Computed values

β-Ga2O3, Ca_Ga–Mg_Ga, most stable geometry for each charge state by r²SCAN (remark: not checked against measurements) => relaxation volume of the defect with charge 0 16.2 Å3, biaxial strain coefficient of the formation energy, (001) plane, tensile strain positive, charge state q = 0 -401 meV/%, dE_f/dε (uniaxial stress ∥ [100], tensile ε > 0, q = 0) -140 meV/%
4H-SiC (P63mc), Cl on C's site next to N on C's site, in its lowest form at each charge by r²SCAN (remark: not checked against measurements) => ΔV_rel (q = +1, E_F = E_V) 12.6 Å3, trace of the relaxation volume tensor for q = +1, E_F at the CBM 13.0 Å3, dE_f/dε_∥ ((001) biaxial strain, tension positive, charge state +1, E_F = E_VBM) -376 meV/%, rate of change of the formation energy with uniaxial-stress tensile strain along [100], q = +1, Fermi energy at the valence band edge, lowest value over orientations -273 meV/%, upper limit over orientations of the formation energy vs. tensile strain slope, uniaxial stress along [100], charge +1, Fermi energy at the valence band edge -77 meV/%